{"formula": "ScHfOs₂Ir₆", "sg": "Amm2", "xc": "r2SCAN", "mass density [g cm⁻³]": 19.35, "energy relative to competing phases [meV/atom]": 78, "cohesive energy per atom [eV/atom]": 7.46, "density of states at the Fermi level [per eV per atom]": 0.61}